| Formula | Symmetry | Case | Theory | Result |
|---|---|---|---|---|
| Al2In4NAs5 | Pm | - | MACE-MPA-0 (machine-learned potential) | enthalpy of formation -0.20 eV atom⁻¹ |
| AlNiCoTi | Pmmm | - | DFT (PBEsol) | volume 12.2 Å³/atom |
| AgAuZr2 | Pmmm | on the lattice of Zr2AuZn | DFT (PBEsol) | electron-phonon coupling constant λ 0.741; 300 K electron mean free path 3.728 nm |
| PbMgCd2TeSSe2 | P1 | - | r2SCAN meta-GGA | average high-frequency dielectric constant 6.575; polarization-averaged long-wavelength refractive index 2.564 |
| Zn4CdS4Se | Imm2 | - | DFT (PBEsol) | vt (polycrystal) 2.498 km/s; Debye temperature from elastic wave velocities 302.7 K |
| SnPb7Te8 | P4/mmm | - | r2SCAN meta-GGA | volume 34.6 Å³/atom |
| Ta2NbCN2 | Ama2 | - | DFT (PBEsol) | volume 11.5 Å³/atom |
| Li3FrS2 | P-3m1 | -1% biaxial strain in the (10-10) plane | DFT (PBEsol) | E_strained − E_unstrained 0.252 meV/atom; avg. in-plane stress (+ = tension) -0.121 GPa |